1. CoNiCuAl (I-4m2, #119), neutral Co_{Al} defect, 32-atom cell, from the pure elements: PBEsol defect formation energy 1.22 eV
2. 1T-PtTe2, neutral V_{Pt} defect, 27-atom cell, Te-rich: PET-OMat-S (machine-learned potential) defect formation energy 0.82 eV
3. MoP (P3m1, #156), neutral P_{Mo} defect, 36-atom cell, P-rich: PET-MAD-S 1.6 (machine-learned potential) defect formation energy 1.75 eV
4. TaWMo2N4 (P3m1, #156), neutral Mo_{W} defect, 32-atom cell, from the pure elements: PBE (remark: doubtful: it includes the strain energy of another functional's geometry) defect formation energy -0.27 eV